A Br atom (bonded to Ti, and to 3 Rh of the surface) of intact adsorbed TiBr4 on bare Rh(111) (coverage 1.01 per nm²) was studied in r2SCAN+rVV10 (remark: partly dissociated, with a bond stretched by over 18%), where its bromine–titanium bond length equals 2.86 Å, its d_min(Br_ads–Rh_surf) equals 2.58 Å, its distance from Br to the farthest surface Rh atom bonded to it equals 3.01 Å and its vertical distance above the highest heavy atom of the adsorbate-free surface equals 2.2 Å.